Calculated properties

- trigonal ordered W₀.₇₅Mo₀.₂₅Se₁.₅Te₀.₅ (space group #156), (0001)-plane biaxial strain: +0.75%: HSE06@PBE theoretical direct band gap 1.667 eV
- monoclinic AlBNSb (space group #8): r2SCAN min. Sb–1NN distance 2.229 Å, longest Sb–neighbour distance in the first coordination sphere 2.255 Å
- orthorhombic Ga₃InN₃Sb (space group #25), uniaxial strain ∥ [100]: +0.8%: r2SCAN density of electronic states g(E) within roughly 0.2 eV on either side of the Fermi level 0.124 states/eV per atom
- BaZrIr6Si4 (space group P6/mmm): PET-OMat-S (machine-learned potential) mean atomic volume 16.8 A^3/atom